Calculated properties

a-In-Ga-O (cation ratio In:Ga = 1:1), hydroxyl's O at an O vacancy holding two H (charge +2) by LAK ΔSCF on r²SCAN geometries (remark: a learned potential made the glass; without the cell's charged background, about 0.2 eV higher per unit of positive charge; some sites aren't minima in HSE06) -> O 1s core-level shift (CLS) averaged over 8 sites and referenced to the mean O binding energy in the defect-free film 1.62 eV, O 1s binding energy minus its mean over O atoms in the defect-free film, lowest of 8 sites 1.32 eV, O 1s binding energy minus its mean over O atoms in the defect-free film, highest of 8 sites 1.80 eV